Calculated properties

GLLB-SC predicts that MgIn2GeN4 in I-42m, No. 121 (biaxially strained by -1% in the (100) plane) has a calculated minimum vertical band gap of 1.986 eV. PET-OMat-S (machine-learned potential) gives AgRhCu3 in P2/m, No. 10 a Voigt–Reuss–Hill shear modulus of 49.08 GPa, a Young's modulus E in the Hill approximation of 132.1 GPa, a highest Γ-point phonon frequency of the simulation cell of 244.8 cm⁻¹, a mixing enthalpy with respect to R-3m Rh2Cu3 and R-3m Ag2Cu3 of 83.14 meV atom⁻¹, a Poisson's ratio (Voigt–Reuss–Hill average) of 0.345 and a vL (polycrystal) of 4.609 km/s. LDA predicts that Cs2Al2As2S in C2/m (at 8 GPa) (remark: without LO-TO splitting) has a top zone-centre optical mode of 510 cm⁻¹. r²SCAN+D3(BJ) predicts that As2OS2 in P4/nmm, No. 129 has a ρ of 4.598 g/cm3, an average nearest-neighbor distance of 2.246 Å, a lattice parameter along the a axis of 3.574 Å, a lattice parameter c of 13.00 Å and a mean first-shell distance ⟨R⟩ for the As site of 2.322 Å. HSEsol gives ScRhNiHg in F-43m, No. 216 an average DOS within approximately ±0.2 eV of the Fermi level of 0.487 states/eV per atom and a Fermi-surface average of vF of 3.930 10⁵ m/s. HSE predicts that CdAlPSe in R3m, No. 160 (cell parameters taken from ZnAlPSe) has a calculated Eg of 2.59 eV. r²SCAN+D3(BJ)-ATM gives PoTe3Cl4 in Cm (remark: doubtful) a mh* (harmonic average over directions) of 1.862 m_e. r²SCAN gives LaNiAl in P-62m, No. 189 a lattice parameter along the a axis of 7.119 Å, a lattice parameter c of 4.116 Å, a ρ of 6.193 g/cm3 and an average nearest-neighbor distance of 2.773 Å. r²SCAN gives Mo2Ag2Cu in I4mm, No. 107 (+0.8% [001] uniaxial strain) (remark: without LO-TO splitting) a top zone-centre optical mode of 219 cm⁻¹. GGA-PBEsol gives TaMoN2 in Pmn21, No. 31 a formation energy of -0.59 eV/atom. r²SCAN+D3(BJ) gives NiAs-type MgSe in P63/mmc (-0.75% biaxial strain in the (0001) plane) an elastic strain energy of 1.207 meV atom⁻¹ and a mean in-plane stress (negative in compression) of -1.267 GPa. MACE-MPA-0 (machine-learned potential) predicts that K2NaBi in P63/mmc, No. 194 (biaxially strained by -2% in the (0001) plane) has a lowest zone-centre optic mode frequency (negative when imaginary) of 31.42 cm⁻¹.